DFT results

At the HSE06 level, substitutional Mg on the In site (site 2 of 3) in orthorhombic AlIn₅P₆ (Pmm2) (substituted fraction x = 1/10) (remark: doubtful: it includes the strain energy of another functional's geometry) shows a ΔE_sub of 0.6 eV.
According to PET-OMat-S (machine-learned potential), Hg substituting for Cd in wurtzite CdTe (P63mc) (1 in 18) has a ΔE_sub of 0.6 eV.
At the rev-vdW-DF2 level, Ge substituting for Sn (site 1 of 3) in La2Pd3ZnSn4 (C222) (1 in 12) (remark: doubtful: it includes the strain energy of another functional's geometry) shows a ΔE_sub of -0.1 eV.
According to HSE06, substitutional In on the Zn site (site 2 of 2) in triclinic CdHgSe₄Zn₂ (P1) (substituted fraction x = 1/8) (remark: doubtful: it includes the strain energy of another functional's geometry) has a ΔE_sub of 1.2 eV.
According to PBEsol, substitutional Zn on the Pt site in cubic Pt₃V (Pm-3m) (substituted fraction x = 1/24) has a ΔE_sub of 0.1 eV.
According to HSE06, substitutional Pt on the Ag site in delafossite AgAlO₂ (R-3m) (substituted fraction x = 1/7) (remark: doubtful: it includes the strain energy of another functional's geometry) has a ΔE_sub of 0.7 eV.
According to PBEsol, substitutional Sn on the In site in cubic Ba₂InO₆Ru (Fm-3m) (substituted fraction x = 1/4) (remark: not the ground state) has a ΔE_sub of -0.2 eV.
At the vdW-DF3-opt1 level, N substituting for Te (next to 3 Sb) in BiSb2Te3 (P-3m1) (1 in 18) (remark: doubtful) shows a ΔE_sub of 2.2 eV.
At the PBEsol level, substitutional Cd on the Ti site in tetragonal Pd₂Ti (I4/mmm) (substituted fraction x = 1/9) shows a ΔE_sub of 1.3 eV.
At the WC level, substitutional Hg on the Zn site in tetragonal AuCu₄Zn₄ (I4/mmm) (substituted fraction x = 1/12) (remark: doubtful: it includes the strain energy of another functional's geometry) shows a ΔE_sub of 0.3 eV.
At the rVV10 level, substitutional Co on the Ni site in monoclinic FeNiSe₄ (C2/m) (substituted fraction x = 1/6) shows a ΔE_sub of 0.0 eV.
At the r2SCAN level, substitutional In on the Ga site in tetragonal Fe₆GaSi (P4/mmm) (substituted fraction x = 1/4) (remark: doubtful: it includes the strain energy of another functional's geometry) shows a ΔE_sub of 1.3 eV.
At the HSE06 level, substitutional Ga on the Sn site (site 2 of 3) in orthorhombic AgCa₂Sn₄Zn₃ (C222) (substituted fraction x = 1/12) (remark: doubtful: it includes the strain energy of another functional's geometry) shows a ΔE_sub of -0.2 eV.
At the LDA level, Al substituting for Si in TiSi2C3 (Imm2) (1 in 10) (remark: doubtful: it includes the strain energy of another functional's geometry) shows a ΔE_sub of 1.5 eV.
At the PET-OMat-S (machine-learned potential) level, substitutional Bi on the Zn site in orthorhombic N₂SiZn (substituted fraction x = 1/8) shows a ΔE_sub of 4.3 eV.
At the optPBE-vdW level, substitutional Bi on the Nb site in tetragonal Nb₄O₅ (P4₂/nmc) (substituted fraction x = 1/16) (remark: doubtful: it includes the strain energy of another functional's geometry) shows a ΔE_sub of 4.6 eV.
At the PBEsol level, substitutional In on the Ta site in M'-type O₄TaY (substituted fraction x = 1/4) shows a ΔE_sub of 9.2 eV.
At the LDA level, substitutional In on the Zn site in tetragonal Ge₄Ni₃Y₂Zn (P-4m2) (substituted fraction x = 1/4) (remark: doubtful: it includes the strain energy of another functional's geometry) shows a ΔE_sub of 0.7 eV.
At the SevenNet-l3i5 (machine-learned potential) level, substitutional Pb on the Te site (site 1 of 5) in rhombohedral Ga₇Te₁₀ (R32) (substituted fraction x = 1/20) shows a ΔE_sub of 1.2 eV.
According to PBEsol, substitutional Ge on the O site (site 3 of 4) in mullite-type Al₄Bi₂O₉ (substituted fraction x = 1/18) (remark: doubtful: the cell isn't fully relaxed) has a ΔE_sub of 9.0 eV.
According to HSE06, substitutional As on the Te site in cubic Cl₂Hg₃Te₂ (I2₁3) (substituted fraction x = 1/8) has a ΔE_sub of 1.3 eV.
According to r2SCAN+rVV10, Cd substituting for Fe in D019 Fe3Sn (P63/mmc) (1 in 18) has a ΔE_sub of 1.2 eV.
According to SCAN+rVV10, Be substituting for Pt in PtN2 (Pa-3) (1 in 8) (remark: doubtful: it includes the strain energy of another functional's geometry) has a ΔE_sub of 0.8 eV.
According to r2SCAN+rVV10, Ta substituting for Ni in wolframite-type NiMoO4 (P2/c) (1 in 4) (remark: not the ground state; doubtful: the run may have ended in a false, metastable or unconverged electronic or spin state) has a ΔE_sub of -3.5 eV.